Simulation summary

Within PBEsol, IrRuNi6Ge2Si6 (R3) is found to have a ΔHf of -0.50 eV per atom.